First-principles data

NbAs [I41md], free-standing 1.13 nm thick (112) film, 10 atomic layers, unlike faces with the top one Nb-terminated, with 3.2 N atoms/nm² adsorbed in an ordered layer on the top face by PBEsol on rescaled r²SCAN geometries (remark: not checked against measurements) → adsorption energy per N atom relative to ½ N2 (negative = bound, no ZPE) -1.29 eV